First-principles data

| Formula | System | Functional | Remark | Result |
|---|---|---|---|---|
| heavily O-doped InN (P6₃mc) at a doping level of 4.5×10²⁰ cm⁻³ (1.39% of N replaced) | neutral dopants in a periodic supercell, lattice constants fixed at the undoped r2SCAN values, 3m site symmetry | DFT-r2SCAN | not checked against measurements | average O nearest-neighbor distance 2.233 angstrom; shortest bond length around O 2.230 angstrom; longest bond distance from O to its first coordination shell 2.242 angstrom; O off-center displacement 0.00 angstrom; mean radius R_1 of the replaced atom's first coordination shell in the dopant-free host 2.163 angstrom |
| GaAlAs2 (P-4m2) with a substitutional O concentration of 6.8×10²⁰/cm³ (3.12% of As lattice sites) | ordered alloy, periodic array of neutral dopants, at the undoped r2SCAN lattice, site symmetry m | DFT-r2SCAN | not checked against measurements; another form is close in energy, and other methods may prefer it | average O nearest-neighbor distance 2.434 angstrom; shortest bond length around O 1.747 angstrom; longest bond distance from O to its first coordination shell 3.198 angstrom; O off-center displacement 0.81 angstrom; mag. moment/dopant 0.97 μB; mean radius R_1 of the replaced atom's first coordination shell in the dopant-free host 2.457 angstrom |